Simulation summary

Compound, Case, Method, Remark, Result
amorphous InGaZnO_x (In/Ga/Zn molar ratio 1/3/2), nearest metal to an H on metal at an O vacancy holding one H (charge -1; with two electrons trapped on metals), LAK ΔSCF on r2SCAN geometries, not checked against measurements; a learned potential made the glass; some sites may ionize in a larger cell; some sites include a lasting rearrangement of the glass; most sites are probably less stable than at charge +1, 1σ scatter in ΔEB(Ga 2p) over 10 sites where the atom is Ga 0.22 eV
a-InGaZnO₄ at a low density of 5.53 g/cm³, nearest metal to an H on metal at interstitial H (charge -1), LAK ΔSCF on r2SCAN geometries, not checked against measurements; a learned potential made the glass; most sites include a lasting rearrangement of the glass; most sites probably have a lower form, 1σ scatter in ΔEB(Ga 2p) over 7 sites where the atom is Ga 0.19 eV
Ga₂O₃ in the amorphous state, nearest metal to an H on metal at an O vacancy holding one H (charge +1), HSE06 ΔSCF on r2SCAN geometries, not checked against measurements; a learned potential made the glass; some sites include a lasting rearrangement of the glass, 1σ scatter in ΔEB(Ga 2p) over 12 sites where the atom is Ga 0.27 eV